We ran DFT (PBEsol) on a neutral V-on-Ni antisite in VNiGa (space group I4mm) (27-atom cell, from the pure elements) and found that its defect formation enthalpy ΔHf is 1.08 eV.
When a neutral Nb-site vacancy (V_{Nb}) in hexagonal NbMoSe2Te2 (space group P-6m2, No. 187) (24-atom host supercell, chemical potentials taken from the elemental phases) is calculated with PET-MAD-S 1.6 (machine-learned potential) (remark: doubtful: it includes the strain energy of another functional's geometry), the defect formation enthalpy ΔHf is 4.79 eV.
We ran BEEF-vdW on a neutral Mn interstitial in Mn3WO6 (space group R-3) (40-atom cell, from the pure elements) (remark: not the ground state; doubtful: it includes the strain energy of another functional's geometry) and found that its defect formation enthalpy ΔHf is 3.09 eV.
When a neutral Pt-on-Zr antisite defect (Pt_{Zr}) (site 1 of 2) in trigonal Zr2SnPtSe8 (space group P3m1, No. 156) (36-atom host supercell, chemical potentials taken from the elemental phases) is calculated with HSE06+D3(BJ) (remark: doubtful: it includes the strain energy of another functional's geometry), the defect formation enthalpy ΔHf is 4.32 eV.
When a neutral Mn vacancy in ZrVMn4 (space group F-43m) (24-atom cell, from the pure elements) is calculated with DFT (r2SCAN) (remark: doubtful), the defect formation enthalpy ΔHf is 1.96 eV.
When a neutral Pd-site vacancy (V_{Pd}) (site 1 of 4) in trigonal ordered Ba0.25Ca0.75Pd2 (space group P3m1, No. 156) (36-atom host supercell, chemical potentials taken from the elemental phases) is calculated with DFT (PBEsol), the defect formation enthalpy ΔHf is 1.53 eV.
When a neutral Ba-on-Sr antisite defect (Ba_{Sr}) in hexagonal Ba3Sr2Sb3 (space group P6_3/mcm, No. 193) (32-atom host supercell, chemical potentials taken from the elemental phases) is calculated with r2SCAN+D3(BJ), the defect formation enthalpy ΔHf is -0.08 eV.
We ran BEEF-vdW on a neutral In-on-Au antisite defect (In_{Au}) (4-fold site) in tetragonal Ca2Au3InAl4 (space group P-4m2, No. 115) (30-atom host supercell, chemical potentials taken from the elemental phases) (remark: doubtful: it includes the strain energy of another functional's geometry) and found that its defect formation enthalpy ΔHf is 1.02 eV.
We ran DFT (PBEsol) on a neutral H vacancy in KCuH2 (space group I-42d) (32-atom cell, from the pure elements) and found that its defect formation enthalpy ΔHf is 1.47 eV.
We ran OFR2 on a neutral O-site vacancy (V_{O}) (next to 1 Mn, 1 Sb and 1 Sn) in orthorhombic MnSnSb2O8 (space group Cmmm, No. 65) (24-atom host supercell, chemical potentials taken from the elemental phases) (remark: not the ground state; doubtful: it includes the strain energy of another functional's geometry) and found that its defect formation enthalpy ΔHf is 3.25 eV.
We ran hybrid DFT (HSE06) on a neutral native Zn interstitial (Zn_{i}) in orthorhombic ordered ZnSe0.8Te0.2 (space group Imm2, No. 44) (30-atom host supercell, chemical potentials taken from the elemental phases) (remark: doubtful: it includes the strain energy of another functional's geometry) and found that its defect formation enthalpy ΔHf is 3.01 eV.
We ran rVV10 on a neutral Se-site vacancy (V_{Se}) (site 1 of 4) in hexagonal Ta2NbMoSe8 (space group P-6m2, No. 187) (36-atom host supercell, chemical potentials taken from the elemental phases) and found that its defect formation enthalpy ΔHf is 3.06 eV.